Computed values

gas-phase conversion of MoBr₄ to Mo(SiHCl₂)Br₃ via silylation by SiH₂Cl₂ with release of HBr | ωB97X-D3(BJ) | Mo–Br bond distance (reacting bond, first reactant): 2.36 angstrom | Mayer bond order in reactant 1 of the Mo–Br bond involved in the reaction: 1.17 | net charge on the Mo atom in reactant 1 by Hirshfeld partitioning: 0.49 e | internuclear distance of the reacting H–Si bond in the second reactant: 1.47 angstrom | MBO(H–Si) for the reacting bond in the second reactant: 0.94
RC for the gas-phase protolysis MoO₂Br₂ + CH₃C(O)OH → MoO₂(CH₃C(O)O)Br + HBr, multiplicity = 1 | ωB97X-D3(BJ) | Mo–Br separation for the bond that undergoes scission in the reaction: 2.47 angstrom | Mayer bond order of the Mo–Br bond broken in the reaction: 0.86 | H–O separation for the bond that undergoes scission in the reaction: 0.98 angstrom | Mayer bond order of the H–O bond broken in the reaction: 0.90 | Mo-O internuclear distance for the bond formed in going from reactants to products: 2.34 angstrom | Mayer bond order of the Mo–O bond formed in the reaction: 0.21